DFT (PBEsol) predicts that Cd2NF in R-3m has a density of states within about 0.2 eV of the Fermi level of 0.158 states/eV per atom and a mean Fermi velocity of 2.334 10⁵ m/s.
DFT (PBE) predicts that a (100) slab of niobium trialuminide (thickness ≈ 8 Å, Ga substituted for the outermost Al) has a density of states within about 0.2 eV of the Fermi level of 0.651 states/eV per atom.
r2SCAN meta-GGA predicts that a (11-20) slab of dicalcium nitride (thickness ≈ 9 Å, Ba substituted for the outermost Ca) has a density of states within about 0.2 eV of the Fermi level of 0.322 states/eV per atom.
r2SCAN meta-GGA predicts that the (110) face of cubic GeIrMn₂ in F-43m (4.1 Å slab) has a density of states within about 0.2 eV of the Fermi level of 0.655 states/eV per atom, a spin polarisation near the Fermi level of -39.01 % and a largest spin moment on one atom of 4.032 μB.
DFT (PBE) gives the (10-10) surface of NiAs-type SnCu in P63/mmc (14.6 Å film) (remark: doubtful) a density of states within about 0.2 eV of the Fermi level of 0.392 states/eV per atom.
DFT (PBEsol) predicts that the (110) face of CaF2-type nickel disilicide (7.6 Å slab) has a density of states within about 0.2 eV of the Fermi level of 0.265 states/eV per atom.
rev-vdW-DF2 predicts that the (010) face of orthorhombic CN₂Ta₃ in Amm2 (9.1 Å slab) has a density of states within about 0.2 eV of the Fermi level of 0.470 states/eV per atom.
PBE+SOC predicts that the (001) face of fcc gold (4.1 Å slab) has a density of states within about 0.2 eV of the Fermi level of 0.386 states/eV per atom.